First-principles data

LaTaON₂ (lanthanum tantalum oxynitride) in I2₁2₁2₁, #24
functional: r2SCAN
total magnetic moment per atom: 0.0 μ_B/atom

tetragonal PdO in P42/mmc
functional: r2SCAN
total magnetic moment per atom: 0.0 μ_B/atom

LiCu2Al in Fm-3m
functional: r2SCAN
total magnetic moment per atom: 0.0 μ_B/atom

Mg₄H₇F in Cm, #8
functional: HSE06
total magnetic moment per atom: 0.0 μ_B/atom

TlAgS in Pnma
functional: HSE06
total magnetic moment per atom: 0.0 μ_B/atom

AgCd₂IO₆ in R3, #146
functional: r2SCAN
total magnetic moment per atom: 0.0 μ_B/atom

Li6CaCu in P4/mmm
functional: r2SCAN
total magnetic moment per atom: 0.0 μ_B/atom

KMgP in P6₃/mmc, #194
functional: HSE06
total magnetic moment per atom: 0.0 μ_B/atom